Computed values

optB88-vdW//rev-vdW-DF2 gives the step H2O2* + Cl* → OOH* + HCl* on Ir(111) with a preadsorbed Cl coverage of 7.8 nm⁻² (1.03 nm² cell) (remark: the same calculation in rev-vdW-DF2 missed its lab check on clean surfaces' barriers; the layer rearranges into a higher form than its reference, and a lower one may exist; the barrier may be too high, as the path starts above the reactants' lowest state; the saddle has no imaginary mode on a rigid slab; the search may have missed a lower arrangement of the layer; the saddle is mainly another motion than the bond's breaking; a reactant or product has no intact minimum) an activation energy relative to the separately adsorbed reactants of 1.17 eV.

r2SCAN+rVV10//rev-vdW-DF2 predicts that the reaction Rh(cod)(Cp)* + O* → Rh(cod)* + cyclo[CH(O)CHCHCHCH]* on Rh(211) precovered with 7.9 O per nm² (1.78 nm² cell, cod: 1,5-cyclooctadiene) (remark: the same calculation in rev-vdW-DF2 missed its lab check on clean surfaces' barriers; the surface itself rearranges; the layer rearranges into a higher form than its reference, and a lower one may exist; an adsorbate's ring lies on the surface, and has nearly left its metal; the barrier may be too high, as the path starts above the reactants' lowest state; the barrier may be too low, as DFT didn't follow the whole path; DFT didn't follow the whole path; the slab's lower magnetic state isn't used) has an activation energy relative to the separately adsorbed reactants of 2.01 eV.